[WC] LuAg7O12 [#204] (remark: doubtful: it includes the strain energy of another functional's geometry): formation energy = -0.52 eV/atom
[rVV10] TaMnSe5 [#11], -0.75% uniaxial strain along [010] (remark: not the ground state): lattice parameter a = 9.283 Å, b-axis lattice constant = 3.549 Å, c-axis lattice parameter = 10.56 Å, mass per unit volume = 6.674 g/cm3, average nearest-neighbor distance ⟨dNN⟩ = 2.545 Å, minimum first-shell distance around Se = 2.492 Å
[DFT (PBEsol)] Mo3GeSi5 [#107]: atomic volume = 13.5 Å³ per atom
[DFT (PBEsol)] Fe4Pt3Ni [#47]: net spin moment = 1.61 Bohr magnetons per atom
[DFT-LDA] Pt2CuAl [#65]: atomic volume = 13.4 Å³ per atom
[EAM (force field)] Fe2Ni5Pd5 [#25], Pmm2 order with 67% unlike pairs (remark: without LO-TO splitting): highest phonon wavenumber at q = 0 (without LO–TO splitting) = 256 cm-1
[r²SCAN+D4] Al3S4 [#227]: average DOS within approximately ±0.4 eV of the Fermi level = 0.227 states/eV per atom, energy difference ΔE with respect to the C2/m phase = -40.60 meV per atom
[PET-OMat-S (machine-learned potential)] Cu3AsS3Se [#38]: formation energy = -0.20 eV/atom
[PET-OMAD-S (machine-learned potential)] MgYAu2 [#123] (remark: without LO-TO splitting): highest phonon wavenumber at q = 0 (without LO–TO splitting) = 240 cm-1
[r2SCAN meta-GGA] Ta4Cr2C3 [#156]: G_VRH = 139.4 GPa, Hill-averaged Young's modulus = 354.9 GPa, elastic stiffness c11 = 496.1 GPa, elastic stiffness c12 = 149.1 GPa, elastic stiffness c13 = 141.6 GPa, elastic stiffness c33 = 489.0 GPa
[PBEsol+DMFT] TiIn2AlO6 [#146], -1% biaxial strain in the (0001) plane: long-time d-shell moment in the paramagnet (maximum over sites) = 0.959 μB, highest instantaneous on-site magnetic moment of the d electrons = 1.335 μB
[DFT (PBEsol)] ordered Al0.5In0.5 [#38]: atomic volume = 21.3 Å³ per atom